| crystal | case | functional | remark | theoretical band gap (counting any defect levels) [eV] |
|---|---|---|---|---|
| polar orthorhombic (Pca21) ZrO2 with Mg on 3.12% of the cation sites and W on 3.12% of the cation sites | stress-free, one quasi-random Zr30MgWO64 cell | HSE06 | not checked against measurements | 4.07 |